DFT results

When nickel replacing platinum (site 1 of 2) in TiAl3-type Pt3V (1 of 24 replaced) is calculated with r2SCAN (remark: doubtful), the average DOS within approximately ±0.4 eV of the Fermi level is 0.852 states/eV per atom, the spin polarization near the Fermi level is 40.17 %, the total magnetization of the cell is 7.737 μ_B and the maximum local spin moment is 1.468 μ_B.
We ran AM05+SOC on Fe substituting for In in L12 Pt3In (space group Pm-3m) (1 in 8) and found that its average DOS within approximately ±0.4 eV of the Fermi level is 0.716 states/eV per atom, its maximum local spin moment is 3.322 μ_B and its maximum absolute m_orb over all atomic sites is 0.042 μ_B.
We ran WC on the (110) surface of MnAu2Zn (space group Fm-3m) (4.4 Å film) and found that its average DOS within approximately ±0.2 eV of the Fermi level is 0.508 states/eV per atom and its maximum local spin moment is 4.156 μ_B.
When a freestanding sheet of Br2CdO2Sn2 (space group C2/m) (1-layer-thick film) is calculated with HSE12s, the ionization potential (IP) is 6.4 eV.
When Al3Se3Te (space group Pm) is calculated with rev-vdW-DF2, the mass density is 4.609 g/cm^3, the average nearest-neighbor distance is 2.550 Å, the lattice parameter a is 6.648 Å, the lattice parameter b is 3.807 Å, the unit cell dimension c is 12.87 Å and the lattice angle β of the conventional cell is 99.78 degrees.
When an intermetallic Co2Pd3(10-11) slab (space group R-3m) (6.9-Å-thick slab) is calculated with SevenNet-l3i5 (machine-learned potential), the surface energy γ is 1.3 J/m^2.
When intermetallic ScZr12Al3 (space group P4/mmm) is calculated with HSE06, the average DOS within approximately ±0.4 eV of the Fermi level is 0.787 states/eV per atom.
We ran HSE06 on a neutral V-on-Al antisite in V3W2Al (space group P4/mmm) (24-atom cell) and found that its average DOS within approximately ±0.4 eV of the Fermi level is 0.652 states/eV per atom.
We ran HSE06 on aluminum replacing gallium in manganese gallium germanide (MnGaGe) (space group P4/nmm) (1 of 8 replaced) and found that its average DOS within approximately ±0.4 eV of the Fermi level is 0.272 states/eV per atom, its spin polarization near the Fermi level is -2.55 %, its total magnetization of the cell is 30.16 μ_B and its maximum local spin moment is 4.018 μ_B.
When a freestanding sheet of In8S3Se3Te2 (space group Cm) (1-layer-thick film) is calculated with r2SCAN+D3(BJ)-ATM (remark: doubtful), the ionization potential (IP) is 5.7 eV.
We ran HSE06 on the (11-20) surface of Ca4PdAu2Ag (space group R-3m) (7.6 Å film) and found that its workfunction is 2.9 eV.
We ran PBEsol on a (010)-oriented surface of indium gallium aluminum nitride (InGaAl2N4) (space group C2/m) (6.0-Å-thick slab) and found that its workfunction is 4.7 eV.
We ran optB88-vdW on an intermetallic Y3Au4Ga2(001) slab (space group C2/m) (7.7-Å-thick slab) (remark: doubtful: it includes the strain energy of another functional's geometry) and found that its surface energy γ is 1.2 J/m^2.
We ran r2SCAN on a neutral native lanthanum interstitial in intermetallic LaSc3Zn4 (space group P4/mmm) (supercell of 32 atoms) and found that its average DOS within approximately ±0.4 eV of the Fermi level is 0.784 states/eV per atom.
When AlScSe2Te (space group Imm2) is calculated with MACE-MPA-0 (machine-learned potential), the mixing enthalpy with respect to Immm Sc2Se2Te and Immm Al2Se2Te is 25.33 meV per atom.
We ran LDA on an intermetallic Ir3Rh(0001) slab (space group P63/mmc) (4.4-Å-thick slab) and found that its average DOS within approximately ±0.2 eV of the Fermi level is 1.480 states/eV per atom.
We ran r2SCAN on an intermetallic Ba3Sr2In4(10-11) slab (space group P-3m1) (13.8-Å-thick slab) and found that its surface energy γ is 0.5 J/m^2.
When the (110) surface of Sc2CoGa (space group Fm-3m) (9.0 Å film) is calculated with MACE-MPA-0 (machine-learned potential) (remark: not the ground state), the surface energy γ is 1.1 J/m^2.
We ran PBEsol on MoIr2Co (space group I4/mmm) and found that its ΔH_f is -0.2 eV/atom.
We ran r2SCAN on a neutral missing magnesium atom (next to 4 Ga and 8 Mg) in intermetallic Mg2Ga (space group R32) (Ga-rich environment, 24 atoms per supercell) and found that its formation energy E_f is 0.6 eV.
When In3Ge (space group I4/mmm) is calculated with r2SCAN, the average volume per atom is 25 Å3/atom.
We ran rSCAN on InGaSe2 (space group P4/mmm) and found that its average DOS within approximately ±0.4 eV of the Fermi level is 0.355 states/eV per atom.
When a (10-10)-oriented surface of titanium platinum telluride (Ti6PtTe2) (space group P-62m) (18.7-Å-thick slab) is calculated with r2SCAN+SOC (remark: doubtful: it includes the strain energy of another functional's geometry), the surface energy γ is 1.3 J/m^2.
When intermetallic TiV2Ru (space group F-43m) is calculated with HSE06, the average DOS within approximately ±0.4 eV of the Fermi level is 0.938 states/eV per atom.